DFT results

crystal	system	method	remark	stable charge across the gap of β-Ga2O3 [e]
Sn on Ga's site near the interface of amorphous Al2O3 on β-Ga2O3(-201)	distance into β-Ga2O3 from interface 1: 2.3 Å	DFT (r2SCAN)	one site in one model; shallow levels aren't counted	1